Calculated properties

| crystal | symmetry | theory | result |
|---|---|---|---|
| zirconium tin sulfide (Zr5Sn3S) | #193 | DFT (r2SCAN) | reflectance (450 nm) 45 %; reflectance (550 nm) 45 %; reflectance (633 nm) 50 %; reflectance (650 nm) 50 % |
| thallium yttrium chloride (Tl4YCl7) | #12 | r2SCAN+rVV10 | nearest neighbours (Y–Cl) 2.61 Å; nearest neighbours (Tl–Cl) 2.81 Å |